Computed values

WC predicts that Mo2RuTi (No. 139) (lattice fixed to that of TiTa2Ru) has a density of states within about 0.2 eV of the Fermi level of 0.622 states/eV per atom.
optB86b-vdW predicts that MgNi4Sb (No. 12) has a density of states within about 0.2 eV of the Fermi level of 0.702 states/eV per atom.
r²SCAN+rVV10 predicts that NiPd3Si2 (No. 115) (remark: doubtful) has a density of states within about 0.2 eV of the Fermi level of 0.515 states/eV per atom.
r2SCAN meta-GGA gives LaPt3B (Pm-3m) a density of states within about 0.2 eV of the Fermi level of 0.689 states/eV per atom.
HSE06 hybrid DFT gives HgPdSc4 (No. 123) a density of states within about 0.2 eV of the Fermi level of 0.872 states/eV per atom.
DFT (PBEsol) predicts that W2MoSi2C5 (P3m1) has a density of states within about 0.2 eV of the Fermi level of 0.402 states/eV per atom.
MGGAC predicts that V2W (No. 227) has a density of states within about 0.2 eV of the Fermi level of 0.499 states/eV per atom.
r²SCAN+SOC gives Nb3Ru4Al (I4/mmm) a density of states within about 0.2 eV of the Fermi level of 0.698 states/eV per atom.
LAK predicts that GaPtZn (No. 189) has a density of states within about 0.2 eV of the Fermi level of 0.229 states/eV per atom.
HSE06 hybrid DFT predicts that AuY2Zn (No. 6) has a density of states within about 0.2 eV of the Fermi level of 0.465 states/eV per atom and a mean Fermi velocity of 3.834 10⁵ m/s.
PBEsol+SOC predicts that AlAu2Zr (No. 225) has a density of states within about 0.2 eV of the Fermi level of 0.344 states/eV per atom and a mean Fermi velocity of 6.880 10⁵ m/s.
HSE06 hybrid DFT gives V4MoAl (P4/mmm) a density of states within about 0.2 eV of the Fermi level of 0.533 states/eV per atom.
r2SCAN meta-GGA gives LaAl (P63/mmc) (remark: doubtful) a density of states within about 0.2 eV of the Fermi level of 0.760 states/eV per atom.
LAK predicts that Ag2Pt2Zn (No. 139) has a density of states within about 0.2 eV of the Fermi level of 0.276 states/eV per atom.
OFR2 gives Pb3Ge2Si (P3m1) a density of states within about 0.2 eV of the Fermi level of 0.131 states/eV per atom.
HSE06 hybrid DFT predicts that GaIrLaN (No. 129) has a density of states within about 0.2 eV of the Fermi level of 0.210 states/eV per atom.
r2SCAN meta-GGA gives NiPd5 (No. 189) (remark: doubtful: two programs disagree under PBEsol) a density of states within about 0.2 eV of the Fermi level of 1.206 states/eV per atom and a largest spin moment on one atom of 1.183 μB.
HISS gives Cu3Au-type Pt3Sn a density of states within about 0.2 eV of the Fermi level of 0.228 states/eV per atom and a mean Fermi velocity of 3.982 10⁵ m/s.
r2SCAN meta-GGA predicts that AlCo2Si2 (No. 164) has a density of states within about 0.2 eV of the Fermi level of 0.284 states/eV per atom.
LDA+SOC predicts that OTa (No. 166) has a density of states within about 0.2 eV of the Fermi level of 0.414 states/eV per atom and a mean Fermi velocity of 7.746 10⁵ m/s.
r2SCAN meta-GGA gives Al3IrNiRu (No. 99) a density of states within about 0.2 eV of the Fermi level of 0.249 states/eV per atom, a Drude plasma energy (mean over directions) of 4.662 eV, a Drude plasma energy (in the basal plane) of 4.952 eV, a Drude plasma energy (along c) of 4.017 eV, a resistivity times mean free path, ρλ (mean over directions) of 15.49 10⁻¹⁶ Ω m² and a resistivity times mean free path, ρλ (in the basal plane) of 12.77 10⁻¹⁶ Ω m².
r²SCAN+rVV10 predicts that NTi2Zn MAX phase ((0001)-plane biaxial strain: +2%, cell clamped out of plane) has a density of states within about 0.2 eV of the Fermi level of 0.441 states/eV per atom, an energy relative to the unstrained cell of 12.38 meV/atom and a mean in-plane stress, positive in tension of 7.543 GPa.
HISS predicts that Al2Mo5Rh (No. 115) has a density of states within about 0.2 eV of the Fermi level of 0.536 states/eV per atom.
PBEsol+SOC predicts that ordered Ta0.5Nb0.5W2 (No. 35) has a density of states within about 0.2 eV of the Fermi level of 0.494 states/eV per atom.